amorphous InGaZnO4 with 6.9 OH per nm², band of the antisymmetric Zn-O stretch of O bonded to Hf and two Zn (one mode per cell) at the reacting site before the step O-H* + O-HfCl3* → (O)2HfCl2* + HCl (earlier: HfCl4 binds at O-H and loses Cl as HCl), 1.2 nm² cell by rev-vdW-DF2 (remark: such values missed their lab check in r2SCAN+rVV10; one small patch, and a learned potential made the glass; less sure, as it couples to atoms that were held) -> harmonic wavenumber 439 cm-1
Ca-substituted ZnS in the zinc blende structure, with a Ca cation site fraction of 4.17%, stress-free, one quasi-random Zn46Ca2S48 cell by PBEsol (remark: not checked against measurements) -> energy relative to the wurtzite phase -3.1 meV per formula unit